Computed values

surface decomposition of Al(CH3)2ClF* to Al(CH3)2F* + Cl* on the Al termination of Al3Ti(110) by harmonic transition-state theory on rev-vdW-DF2 (remark: this method missed its lab check on barriers) => log₁₀ of the forward rate constant k_f (s⁻¹) at 200 °C 7.4, log₁₀ of the forward rate constant k_f (s⁻¹) at 300 °C 8.3, log₁₀ of the forward rate constant k_f (s⁻¹) at 400 °C 8.9, log10 of the reverse rate constant in s⁻¹ at 300 °C, per site at unit coverages 9.6
PdGa (P213), r2SCAN structure by r²SCAN + SOC + Boltzmann transport with a constant mean free path (remark: not checked against measurements) => transverse orbital magnetoresistance Δρ/ρ at Bλ = 100 T nm (averaged over three axes) 2.4 %, transverse orbital magnetoresistance Δρ/ρ at Bλ = 1000 T nm (averaged over three axes) 74 %, longitudinal orbital MR (three-axis average, field × mean free path = 100 T nm) 0.65 %, longitudinal orbital MR (three-axis average, field × mean free path = 1000 T nm) 11 %